First-principles data

Q: What does HSE06@PBE give for the (0 1 0) face of Zn$_2$SSe (space group Pmc2$_1$, #26) (13.7 Å thick layer)?
A: The calculated band gap is 2.64 eV.

Task: estimate the PBEsol result for the (10$\bar{1}$0) face of CoCu (space group P6$_3$/mmc, #194) (6.4 Å thick layer).
Answer: magnetic moment 0.83 μB/atom

Q: What does PBE+D3(BJ) give for MgZnCl$_4$ (space group C2/m, #12)?
A: The bulk modulus is 24 GPa.

Task: estimate the PBEsol result for the N$_\text{O}$ defect (site 2 of 7) in LaTa$_3$O$_9$ (space group C2/m, #12) (substitution level 1/18).
Answer: calculated widest gap near the Fermi level 1.697 eV and calculated gap between filled and empty levels 0.120 eV
Measurements on undoped LaTa3O9 (perovskite) find a band gap of 3.87 eV.

Task: estimate the PBEsol result for the (0 0 1) face of B1 InAs (14.1 Å thick layer).
Answer: calculated band gap 0.00 eV
In the lab, bulk InAs (phase not stated) shows a band gap of 0.36 eV (300 K, thermal band gap).

Task: estimate the PBE result for the (0 0 1) face of rocksalt HfN (9.1 Å thick layer).
Answer: work function 2.29 eV
When HfN (Fm-3m) is measured, the work function is 3.7 eV.

Q: What does optB88-vdW give for the Ge$_\text{Si}$ defect (10-fold site) in Ta$_5$Si$_3$ (space group Fmmm, #69) (substitution level 1/12)?
A: The density of states within about 0.4 eV of the Fermi level is 0.347 states/eV per atom.

Task: estimate the r2SCAN result for the V$_\text{Ga}^{×}$ defect in SrGa$_2$H$_2$ (space group P$\bar{3}$m1, #164) (40-atom simulation cell, with respect to the elemental phases) (remark: doubtful).
Answer: formation energy 2.33 eV

Q: What does LDA give for MgCdHgZnTe4 (space group I-4)?
A: The elastic constant C12 is 40.21 GPa, the elastic constant C13 is 39.94 GPa, the elastic constant C33 is 61.36 GPa and the elastic constant C44 is 22.39 GPa.

Task: estimate the WC result for the (0 1 0) face of CsK$_4$ (space group C2/m, #12) (11.0 Å thick layer).
Answer: surface energy 0.20 J/m2

Q: What does PBE give for the Pb$_\text{Al}$ defect (site 4 of 4) in InAlP$_2$ (space group P1, #1) (substitution level 1/8)?
A: The substitution energy is 2.38 eV.

Task: estimate the PBEsol result for GaBAl$_6$P$_8$ (space group P1, #1).
Answer: hole mass (harmonic mean over directions) 0.335 m_e and energy of mixing from GaAl3P4 and BAl3P4 in the Cc structure 4.572 meV/atom

Task: estimate the r2SCAN result for Ge substituting for Sb in SrZn2Sb2 (space group P-3m1) (1 in 12).
Answer: substitution energy 0.85 eV

Task: estimate the WC result for the Si$_\text{As}$ defect in Nb$_4$AsP$_3$ (space group Pmm2, #25) (substitution level 1/4).
Answer: density of states within about 0.4 eV of the Fermi level 0.332 states/eV per atom

Task: estimate the PET-MAD-S 1.6 (machine-learned potential) result for the La$_\text{Mg}$ defect (site 2 of 3) in MgZnO$_2$ (space group Cm, #8) (substitution level 1/6).
Answer: substitution energy 0.64 eV

Q: What does revPBE+D3(BJ) give for the (0 1 0) face of PbSn$_3$O$_8$ (space group Cmmm, #65) (3.5 Å thick layer) (remark: doubtful: it includes the strain energy of another functional's geometry)?
A: The surface energy is 1.52 J/m2.